Calculated properties

With RPBE//PBE0-D3(BJ), we obtain for the gas-phase reaction BH3 → BH + H2 (remark: not checked against measurements) a Δ$_r$H(298 K) of 346.3 kJ mol⁻¹. With DD-r2SCAN, we obtain for the tin–vacancy complex (Sn$_\text{Hf}$–V$_\text{O}$) in monoclinic HfO$_2$ (O site, CN = 3 (Hf), d$_{avg}$ = 2.08 Å, M = 0 μB (q = +2), 1 μB (q = +1), metastable at q = +2) (remark: one charge is never the lowest (negative U); such values missed their lab check) a vertical optical emission energy, conduction band to defect, charge +2 before capture of 1.44 eV and a vertical photoionization energy for electron emission from charge state +1 of 4.50 eV. Calculations on the reaction O-SiH2(NEt2)* + H → O-SiH(NEt2)* + H2 (hydrogen abstraction by a radical; following O-H* + SiH2(NEt2)2 → O-SiH2(NEt2)* + HNEt2; the grafted Si is bonded to one O of the surface) on low-cristobalite SiO$_2$(101) with 4.9 single silanol groups per square nanometre (1.63 nm² simulation cell) with RPBE//r2SCAN+rVV10 (remark: not checked against measurements; no saddle was found) yield an overall energy barrier including desorption (largest rise from any state to a later one) of 0.09 eV. Calculations on Tl on Si's site in diamond cubic Si [Fd-3m] (charge 0, spin 1/2, about C3v symmetry, nucleus: Si with 4 Si at 2.35 to 2.36 Å, 3.71 Å from the atom with the most spin, mean of 3 alike) with r2SCAN on HSE06 geometries (remark: probably depends on the cell's size) yield a spin density integrated over the atom's Voronoi cell of 0.028 electrons. Calculations on the reaction Rh(C2H4)2(Cp)* → Rh(C2H4)(Cp)* + C2H4* on Rh(111) with harmonic transition-state theory on RPBE//rev-vdW-DF2 (remark: a lower path, on which other bonds change too, may exist) yield a lg(k$_{rev}$/s⁻¹) at 300 °C, site-normalised, unit coverages of -6.4 and a log10 of the fraction of gas-phase collisions with the surface that lead to reaction at 300 °C of -19.4. Calculations on the carbon–vacancy complex (C$_\text{O}$–V$_\text{O}$) in monoclinic Ga$_2$O$_3$ (charge state -2, on 4-fold and 3-fold coordinated O sites, C1 symmetry) with RPBE at r2SCAN's lattice yield an average distance between the defect C atom and 2 neighboring Ga atoms of 1.896 Å. Calculations on incorporated water (one molecule, as H2O or two hydroxyls) in amorphous In-Ga-Zn-O with [In]:[Ga]:[Zn] = 2:3:1 (at a site beside a void where it rests at charge 0 as two hydroxyls, with O bonded to Ga at 1.93 Å, In at 2.21 Å, and O bonded to Zn at 2.04 Å, In at 2.19 Å, Fermi level at the conduction band minimum, against water vapour) with DFT-r2SCAN (remark: a learned potential made the glass; not checked against measurements, and a related check on crystals missed; without dispersion; one site in one model) yield a formation energy in charge state 0 of -1.81 eV. With r2SCAN+rVV10//rev-vdW-DF2, we obtain for the reaction Ir(MeCp)(chd)* → Ir(cyclo[CH2CHCHCHCHCH])(MeCp)* + H* on Ir(111) precovered with 5.0 O per nm² (1.61 nm² cell, chd: 1,3-cyclohexadiene) (remark: the same calculation in rev-vdW-DF2 missed its lab check on clean surfaces' barriers) an activation energy from the adsorbed reactant of 0.47 eV and a ΔE$_{TS}$ relative to the clean surface (gas-phase reference for both) of -0.32 eV.